First-principles data

Crystal, Space group, Method, Remark, Enthalpy of mixing ΔH_mix from the R3m end members Ge₂Si₇C and Pb₂Si₇C [meV/atom]
PbGe3Si14C2, Pm, r²SCAN, -, 41.22
PbGeSi₇C, "Pm, monoclinic", HSE, doubtful: it includes the strain energy of another functional's geometry, -3.414